Compound	Symmetry	Case	Functional	Remark	Result
the transition state of the gas-phase ligand exchange Ni(acac)2 + BH3 → NiH(acac) + BH2OC(CH3)(CHC(CH3)(O))	-	triplet path, step 2 of 2; acac: acetylacetonate	ωB97X-D3(BJ)	-	magnitude of the imaginary vibrational frequency 469 1/cm; Ni–B bond length (additional bond between the reactants) 2.43 angstrom; Ni-B MBO (additional reactant–reactant bond) 0.22; Hirshfeld charge of the first reactant fragment 0.14 e; total spin population on the atoms of the first reactant 1.83
dissociative ionization of gaseous InF3(C2H4) to InF3⁺ + C2H4 + 2e⁻ by electron impact	-	-	CCSD(T)//ωB97X-D3(BJ)	not checked against measurements	0 K thermochemical limit for the reaction 13.99 eV
clean Ru(0001) surface	-	reaction BuPO3H2 → O2P(OH)Bu* + H* (by O-H scission; BuPO3H2 = butylphosphonic acid), 1.01 nm² supercell, gas pressure 10 Pa	transition-state theory on r²SCAN+rVV10	this method missed its lab check on sticking probabilities	Arrhenius activation energy E_a with the adsorbed state as initial state, T = 250 °C 0.11 eV; log10(ν / s⁻¹) of the reaction out of the adsorbed state at 250 °C 12.6; log10[k(250 °C)/s⁻¹] for the adsorbed precursor state reacting 11.5; base-10 logarithm of the reverse rate coefficient in s⁻¹ at 250 °C 0.4; log10 of the reaction probability per surface collision at 250 °C 0.0
4H-SiC	P63mc	Be on C's site, on the quasi-cubic site of C, net spin 3 μB at charge +1 and 2 μB at charge 0	DD-r²SCAN	one charge is never the lowest (negative U); the same atoms are lower as another defect; the spin is unsure; such barriers missed their lab check, and real ones can be far lower	electron capture barrier from Marcus theory (initial charge state +1) 1.67 eV; Marcus-theory energy barrier to hole capture, initial charge 0 0.32 eV
silicon-I	-	Mn_Si, total magnetic moment 2 μB for q = +1 and 3 μB for q = 0	r²SCAN	may be a broken-symmetry spin state	mass-weighted displacement ΔQ between charge states +1 and 0 1.39 amu^½ Å; maximum atomic displacement between charge states +1 and 0 0.08 angstrom
amorphous In-Ga-Zn oxide (In:Ga:Zn = 1:2:1)	-	In atom (neighbours O at 2.18, 2.19, 2.20, 2.21, 2.24 and 2.27 Å; nearest metal Ga at 2.98 Å; 5.17 Å from the defect) at an O vacancy (charge +1; the missing O was bonded to 1 In and 2 Ga; nearest metals Ga at 1.8 Å, Ga at 2.3 Å, In at 3.3 Å, In at 3.3 Å and Ga at 3.5 Å)	r²SCAN	a learned potential made the glass; this form is never the stable one in HSE06	s-orbital spin population in the atom's PAW sphere 0.002 electrons; α minus β p-electron population in the atom's PAW sphere 0.001 electrons; local d spin magnetization in the PAW sphere 0.000 electrons
amorphous HfO2 with 6.7 OH per nm²	-	reaction O-H* + Hf(MeCp)2Me(OMe) → O-Hf(MeCp)2(OMe)* + CH4 (Hf(MeCp)2Me(OMe) = methoxo(methyl)bis(methylcyclopentadienyl)hafnium) at a full inhibitor layer of bis(dimethylamino)dimethylsilane (bound by SiMe2(NMe2)2 + H* → SiC4H12N* + C2H7N; 1.7 per nm²), 1.19 nm² cell	HSE06-D3(BJ)//r²SCAN+rVV10	not checked against measurements; a surface atom is drawn up, over an unknown barrier; an unconfirmed saddle; one patch of a glass that a learned potential made	apparent barrier (transition state vs. separated reactants) 1.46 eV; activation barrier from the adsorbed state 2.30 eV; ΔE‡ shift of the TS level by the inhibitor (inhibited − uninhibited, best site on each) 2.12 eV
argon–tantalum neutral-atom pair in isolation	-	collision: head-on, energy: CM frame, electronic state: lowest found	scalar-relativistic PBE0	not checked against measurements; lacks spin-orbit coupling, which matters here	r_min at 1 eV 2.257 angstrom; r_min at 3 eV 1.967 angstrom; r_min at 10 eV 1.669 angstrom; r_min at 30 eV 1.387 angstrom; r_min at 100 eV 1.084 angstrom
the aqueous cleavage of the Si-O bond of Si(OSiH3)2(NH2)-OSiH3 (a cluster model of silicon oxynitride) by water (helped by H3PO4)	-	3 further explicit waters, etchant at 1 mol/L, associative path	r²SCAN-D4/SMD//B3LYP-D4	this method missed its lab check	Gibbs free energy barrier at 25 °C (largest rise from the reactants or any preceding minimum) 28.7 kJ mol⁻¹; decadic logarithm of the Eyring–Polanyi rate per bond in s⁻¹ at 25 °C with etchant at 1 mol dm⁻³ 7.8
the gas-phase dissociation SiCl2(thf)⁻ (in loosely held pieces) → SiCl(thf) + Cl⁻	-	thf: tetrahydrofuran	ωB97M-V//ωB97X-D3(BJ)	not checked against measurements	0 K dissociation energy 1.57 eV
the gas-phase reaction SnCl2(NH2)2 → SnCl(NH2)2 + Cl	-	-	PBE0-D3(BJ)	-	reactant Sn-Cl distance to the leaving group 2.324 angstrom; overall Wiberg-Mayer bond order between the leaving ligand and the rest of the complex 0.79; k_rel (relaxed force constant) of the bond undergoing dissociation 219 N/m; atoms-in-molecules (AIM) charge on the leaving ligand in the reactant -0.59 e; vertical electronic dissociation energy (unrelaxed fragments) 383 kJ mol⁻¹
amorphous indium-zinc oxide (1:1 In:Zn)	-	nearest metal to an H on metal at interstitial H (charge -1)	r²SCAN	such values missed their lab check; a learned potential made the glass; some sites may ionize in a larger cell; some sites include a lasting rearrangement of the glass; most sites probably have a lower form	mean absolute ⁶⁷Zn NQCC (C_Q) across 10 sites where that atom is Zn 18.8 MHz; minimum absolute nuclear quadrupole coupling constant C_Q of zinc-67 among 10 sites where that atom is zinc 8.6 MHz; largest absolute ⁶⁷Zn NQCC (C_Q) of 10 sites with Zn in that position 34.5 MHz; standard deviation (1σ) of the magnitude of the ⁶⁷Zn quadrupolar coupling constant C_Q over 10 Zn sites 6.8 MHz; size of the quadrupole coupling C_Q of ⁶⁷Zn (mean over the 7 sites where it's bonded to 3 O and 1 H) 19.5 MHz; size of the quadrupole coupling C_Q of ⁶⁷Zn (mean over the 3 sites where it's bonded to 4 O and 1 H) 17.3 MHz